DFT results

compound	symmetry	functional	reflectance dip wavelength [nm]	reflectance at the local minimum of the reflection spectrum [%]
Mg3Au2Ga	Immm	r²SCAN	460	70
TiNb2Zn	P4/mmm	r²SCAN	460	56
Ti2TaS6	P-31m	r²SCAN+rVV10	400	21
CaNi4Si6	I-42m	r²SCAN	660	42